r²SCAN run on Ge2Sb2O9 (No. 15) finished: STH binding energy = 0.64 eV, ε_STH − ε_VBM = 1.52 eV
r²SCAN run on CaAlBO4 (P21) finished: STH binding energy = 0.96 eV, ε_STH − ε_VBM = 2.52 eV, O-centered hole polaron level depth = 2.52 eV
r²SCAN run on BeMgS2 (No. 122) (remark: no self-trapped carrier was found) finished: STH binding energy = 0.00 eV
r2SCAN+rVV10 run on MoTl2O4 (No. 5) finished: STH binding energy = 0.54 eV, ε_STH − ε_VBM = 1.61 eV
r²SCAN run on LiAsTeO6 (No. 102) finished: STH binding energy = 0.21 eV, ε_STH − ε_VBM = 1.31 eV
r²SCAN run on Mg5Zn14AlO21H20F19 (No. 1) finished: STH binding energy = 1.44 eV, ε_STH − ε_VBM = 2.99 eV
r²SCAN run on Hf2Sr3BaO7S (No. 65) finished: STH binding energy = 0.44 eV, ε_STH − ε_VBM = 1.66 eV
r²SCAN run on Na23LiGe2Si9O36 (No. 1) finished: STH binding energy = 1.99 eV, ε_STH − ε_VBM = 3.93 eV